First-principles data

compound & space group & method & result & lab value \\
\hline
tetragonal Ba2MnMoO6 & No. 123 & GGA-PBEsol & magnetic moment 0.3 μB per atom & - \\
beta-cristobalite-type GeO2 & No. 122 & GGA-PBEsol & elastic constant C33 47.87 GPa; elastic constant C44 18.05 GPa; Poisson's ratio (Hill average) 0.231; longitudinal speed of sound in a polycrystal 3.732 km/s; transverse speed of sound in a polycrystal 2.208 km/s; elastic Debye temperature 288.4 K & GeO2 (amorphous): Poisson's ratio 0.192, transverse speed of sound 2.21 km/s (290 K); GeO2 (rutile, P42/mnm): longitudinal speed of sound 8.56 km/s (293 K, Hill average of single-crystal elastic constants, ultrasonic pulse); GeO2 (tetragonal, P42/mnm): Debye temperature 870 K \\